When a scandium dopant on a gallium site next to the nitrogen self-interstitial in gallium nitride (charge +1, Cs symmetry, atom: the defect's N, with 1 N, 1 Ga and 1 Sc as neighbours) is calculated with r2SCAN, the highest single-atom vibrational wavenumber with all other atoms frozen is 1145 cm⁻¹, the Einstein-oscillator wavenumber ν̃_E for one atom vibrating along its second-stiffest axis in an otherwise rigid lattice is 568 cm⁻¹ and the Einstein-oscillator wavenumber ν̃_E for one atom vibrating along its axis of smallest force constant in an otherwise rigid lattice is 204 cm⁻¹.